Calculated properties

## (010)-oriented Sc6ZnSe5 surface in C2/m, d_slab = 5.7 Å
HSE06 results
calculated band gap: 0.0 eV

## AuCu3-type UIr3
HSE06 results
calculated band gap: 0.0 eV
expt.: band gap = 0 eV (AuCu3 type, a metal, no gap)

## Au6Cu5In, film with its surfaces parallel to the (001) planes, ~13 Å thick ({110} of the parent cubic lattice), outermost Au replaced by Ni
HSE06 results
calculated band gap: 0.0 eV

## ScFeAl2 in P4/mmm
PBEsol results
remark: doubtful: it relaxed to a cell whose proportions differ from the given one's by over 8%
calculated band gap: 0.0 eV

## Ru3Ir in P-6m2
HSE06 results
calculated band gap: 0.0 eV

## Sn2ZrF8 in C2/m, two-dimensional crystal, 2L
HSE06 results
calculated band gap: 5.4 eV

## (110)-oriented Pt5Al surface in P4/mmm, d_slab = 3.9 Å
r2SCAN+SOC results
calculated band gap: 0.0 eV

## (001)-oriented α-silver metavanadate surface in C2/c, d_slab = 10.6 Å
LDA+U results
calculated band gap: 2.1 eV